{"compound": "zinc-blende Si0.5Ge0.5", "space_group": "F-43m", "system": "B–vacancy complex (BSi–VSi), atomically ordered alloy, net magnetization 1 μB/cell (q = -2), 0 μB/cell (q = -3)", "method": "HSE", "remark": "the spin is unsure; the same atoms are lower as another defect; the pair isn't bound at some charges; such values missed their lab check", "emission width at 0 K (hole capture at charge -3) [eV]": 0.08}
{"compound": "A-type lanthanum sesquioxide", "system": "O-site N (NO), total magnetic moment 1 μB for q = 0 and 0 μB for q = -1", "method": "HISS", "remark": "such values missed their lab check", "emission width at 0 K (electron capture at charge 0) [eV]": 0.44}
{"compound": "4H-SiC", "space_group": "P63mc", "system": "B on C's site next to a vacancy of Si, on the hexagonal site of Si and the quasi-cubic site of C, net spin 1 μB at charge +2 and 0 μB at charge +1, in a metastable form at charge +1", "method": "DD-r2SCAN", "remark": "it has rearranged away from the named sites; a lower state was found; one charge is never the lowest (negative U); the same atoms are lower as another defect; such values missed their lab check", "emission width at 0 K (electron capture at charge +2) [eV]": 0.40, "emission width at 0 K (hole capture at charge +1) [eV]": 0.32}
{"compound": "monoclinic hafnium(IV) oxide", "space_group": "P21/c", "system": "Ti–H complex (Ti(Hf)–H(i)), spin state with total moment 0 μB for defect charge +1 and 1 μB for defect charge 0, metastable form of the defect at charge +1", "method": "DD-r2SCAN", "remark": "the host also self-traps holes; such values missed their lab check", "emission width at 0 K (hole capture at charge 0) [eV]": 0.56}
{"compound": "monoclinic zirconium(IV) oxide", "system": "Zr-site Ir (IrZr), total magnetic moment 1 μB for q = -4 and 0 μB for q = -5", "method": "HSE", "remark": "it has rearranged away from the named sites; one charge is never the lowest (negative U); the host also self-traps holes; such values missed their lab check", "emission width at 0 K (hole capture at charge -5) [eV]": 0.47}
{"compound": "sapphire (aluminum(III) oxide)", "system": "O-site N (NO), total magnetic moment 1 μB for q = 0 and 0 μB for q = -1", "method": "HSE", "remark": "such values missed their lab check", "emission width at 0 K (electron capture at charge 0) [eV]": 0.80, "emission width at 0 K (hole capture at charge -1) [eV]": 0.78}
{"compound": "wurtzite AlN", "space_group": "P63mc", "system": "Ge on Al's site next to a vacancy of N, net spin 0 μB at charge +2 and 1 μB at charge +1", "method": "HSE", "remark": "such values missed their lab check", "emission width at 0 K (electron capture at charge +2) [eV]": 0.50, "emission width at 0 K (hole capture at charge +1) [eV]": 0.49}
{"compound": "C (carbon)", "space_group": "Fd-3m", "system": "interstitial N atom (N(i)), total magnetic moment 1 μB for q = 0 and 0 μB for q = -1", "method": "r²SCAN", "remark": "such values missed their lab check", "emission width at 0 K (electron capture at charge 0) [eV]": 0.17, "emission width at 0 K (hole capture at charge -1) [eV]": 0.17}
{"compound": "beta-gallium sesquioxide", "system": "F–vacancy complex (FO–VGa), Ga site with 4 O neighbours at a mean 1.84 Å and O site with 3 Ga neighbours at a mean 1.91 Å, magnetic moment 1 μ_B at q = -1 and 0 μ_B at q = -2, metastable configuration at q = -2", "method": "DD-r2SCAN", "remark": "the host also self-traps holes; such values missed their lab check", "emission width at 0 K (hole capture at charge -2) [eV]": 0.58}
{"compound": "ordered Hf0.5Zr0.5O2", "space_group": "Pc", "system": "Sc–vacancy complex (ScHf–VO), O position, neighbour shell 2 Hf + 1 Zr averaging 2.11 Å, spin moment 1 μB at q = 0, 0 μB at q = -1, metastable at q = -1", "method": "HISS", "remark": "the host also self-traps holes; such values missed their lab check", "emission width at 0 K (hole capture at charge -1) [eV]": 0.51}
{"compound": "zinc-blende gallium monoarsenide", "system": "interstitial Rh atom (Rh(i)), total magnetic moment 2 μB for q = +1 and 1 μB for q = 0", "method": "HISS", "remark": "such values missed their lab check", "emission width at 0 K (electron capture at charge +1) [eV]": 0.09, "emission width at 0 K (hole capture at charge 0) [eV]": 0.14}
{"compound": "periclase (magnesium monoxide)", "system": "Mg-site Fe (FeMg), total magnetic moment 5 μB for q = +1 and 4 μB for q = 0", "method": "DD-r2SCAN", "remark": "such values missed their lab check", "emission width at 0 K (hole capture at charge 0) [eV]": 0.75}
{"compound": "beta-trisilicon tetranitride", "space_group": "P63/m", "system": "C–vacancy complex (CSi–VN), 3-coordinate N site, mean N–Si bond length 1.73 Å, spin-only moments 1 μB (charge 0) and 0 μB (charge -1), charge -1 in a higher-lying local minimum", "method": "HSE", "remark": "such values missed their lab check", "emission width at 0 K (hole capture at charge -1) [eV]": 0.70}
{"compound": "cubic boron monoarsenide", "system": "B-site Sb (SbB), total magnetic moment 1 μB for q = +1 and 0 μB for q = 0", "method": "HISS", "remark": "such values missed their lab check", "emission width at 0 K (hole capture at charge 0) [eV]": 0.16}
{"compound": "diamond cubic elemental silicon", "space_group": "Fd-3m", "system": "Zn–Cr complex (Zn(Si)–Cr(i)), total magnetic moment 4 μB for q = 0 and 5 μB for q = -1", "method": "HSE", "remark": "such values missed their lab check", "emission width at 0 K (electron capture at charge 0) [eV]": 0.10}
{"compound": "zinc-blende indium monophosphide", "space_group": "F-43m", "system": "In-site Nb (NbIn), total magnetic moment 0 μB for q = +2 and 1 μB for q = +1", "method": "r²SCAN", "remark": "such values missed their lab check", "emission width at 0 K (electron capture at charge +2) [eV]": 0.14}